rev-vdW-DF2//r²SCAN+rVV10 gives the reaction OH* + BuSH → SBu* + H2O (BuSH = butanethiol) on TiN(111) with a full monolayer of O at the next-layer N lattice sites and 1/3 ML H bonded to O (cell footprint 0.93 nm²) (remark: not checked against measurements) a reaction energy (from the separated reactants to the separated products) of 0.30 eV.

r²SCAN+rVV10//rev-vdW-DF2 predicts that the reaction acac* + HI* → Hacac* + I* on Ru(0001) (Hacac: acetylacetone (enol), acac: acetylacetonate) (remark: not checked against measurements) has a reaction energy (each species adsorbed separately) of -1.97 eV.

rev-vdW-DF2 predicts that the reaction SiH3N(CH3)2* → N(CH3)2* + SiH3* on Mo(321) (remark: not checked against measurements) has a reaction energy (each species adsorbed separately) of -1.05 eV.

HSE06-D3(BJ)//r²SCAN+rVV10 gives the reaction [C4H8O]H* + Ru(EtCp)2 → [C4H8O]Ru(EtCp)* + EtCpH (Ru(EtCp)2 = bis(ethylcyclopentadienyl)ruthenium) at a full inhibitor layer of butanal (bound by butanal + H* → C4H9O*; 3.0 per nm²) on hydroxylated ZrO₂(1̄11) in the monoclinic phase, with 4.5 bridging OH/nm² (cell footprint 1.33 nm²) (remark: not checked against measurements; the separated products may be too high) a reaction energy (from the separated reactants to the separated products) of 1.37 eV.

r²SCAN+rVV10 gives the etch step *PtF4 + *F → PtF5(g) (the Pt is an adatom, and takes F from the terrace) on Pt(111) with 8.4 F per nm² on its terrace (1.07 nm² cell) (remark: not checked against measurements; its electronic state is in doubt; the open-shell product is less sure) a reaction energy (to the separated products) of 3.46 eV and a desorption energy of the gaseous product of 3.15 eV.

HSE06-D3(BJ)//r²SCAN+rVV10 gives the reaction H(g) + CH3* → CH4(g) (abstraction by a radical) at a surface Si atom at a step's edge on H-covered 4H-SiC(0001̄) with bilayer steps, apart from the reacting sites (co-adsorbed H on an adjacent Si, slab supercell with 2.62 nm² surface area per side) (remark: not checked against measurements) a reaction energy (from the separated reactants to the separated products) of -0.98 eV.

r²SCAN+rVV10//rev-vdW-DF2 predicts that BH* → B* + H* on Cu(111) (remark: not checked against measurements) has a reaction energy (each species adsorbed separately) of 0.80 eV.

ωB97M-V//r²SCAN+rVV10 predicts that the reaction O-H* + SiH3Me → O-SiH2Me* + H2 (SiH3Me = methylsilane) on amorphous Si₂N₂O (1.7 NH₂/nm², 3.4 OH/nm², 3.4 NH/nm²) (cell footprint 1.18 nm²) (remark: not checked against measurements; its edge-sharing tetrahedra may be unusually reactive; one patch of a glass that a learned potential made; the slab has a lower form) has a reaction energy (from the separated reactants to the separated products) of -1.13 eV.

r²SCAN+rVV10//rev-vdW-DF2 gives the formation of Al(N(CH₃)₃)* and H* from AlH(N(CH₃)₃)* on the IrAl(110) surface terminated by Al and Ir atoms (remark: this method puts whole depositions too far uphill; a bond is so stretched that an adsorbate may be little more than its pieces) a reaction energy (each species adsorbed separately) of -0.31 eV.

optB88-vdW//rev-vdW-DF2 gives the dissociation of adsorbed NHN into adsorbed N₂ and H on Rh(211) (remark: not checked against measurements) a reaction energy (each species adsorbed separately) of -0.70 eV.

rev-vdW-DF2//r²SCAN+rVV10 predicts that the reaction Ru(CO)3(tmm·H)* + H2 → Ru(CO)2(tmm·H)(H2)* + CO on surface product of Ru(tmm)(CO)₃ + O-H* → O-Ru(CO)₃(tmm·H)* on a-SiO₂ with 4.1 OH sites per square nanometer (cell footprint 1.45 nm²) (remark: not checked against measurements; one patch of a glass that a learned potential made; the slab has a lower form) has a reaction energy (from the separated reactants to the adsorbed products) of 0.95 eV, a reaction energy (from the separated reactants to the separated products) of 1.09 eV and a desorption energy of the gaseous product of 0.14 eV.

rev-vdW-DF2 predicts that the reaction SiCl(CH3)2* → SiClCH3* + CH3* on Co(0001) (remark: not checked against measurements) has a reaction energy (each species adsorbed separately) of -0.06 eV.

RPBE//rev-vdW-DF2 predicts that the reaction cyclo[CH(SiH₃)CHCHCHCH]* → cyclo[CH(SiH₂)CHCHCHCH]* + H* on Si-terminated NiSi₂(111) (remark: not checked against measurements) has a reaction energy (each species adsorbed separately) of -0.34 eV.

rev-vdW-DF2//r²SCAN+rVV10 predicts that the reaction [C4H10O3Si]H* + HfCl4 → [C4H10O3Si]HfCl3* + HCl at a full inhibitor layer of butyltrihydroxysilane (bound by Si(nBu)(OH)3 + NH2* → SiC4H11O3* + NH3; 3.4 per nm²) on non-crystalline Si₃N₄ with 4.3 surface NH₂ and 4.3 surface NH per square nanometer (cell footprint 1.16 nm²) (remark: not checked against measurements; its edge-sharing tetrahedra may be unusually reactive; one patch of a glass that a learned potential made; the slab has a lower form) has a reaction energy (from the separated reactants to the separated products) of -0.40 eV.

RPBE//rev-vdW-DF2 gives CNC(CH₃)NCO* → CH₃C(N)NC* + CO* on Ir(111) (remark: not checked against measurements) a reaction energy (each species adsorbed separately) of -0.34 eV.

rev-vdW-DF2 gives the reaction Ni(CH2CHCH2)(Cp)* → Ni(Cp)* + CH2CHCH2* on Ni/Si-terminated NiSi(111) (remark: this method puts whole depositions too far uphill) a reaction energy (each species adsorbed separately) of -2.65 eV.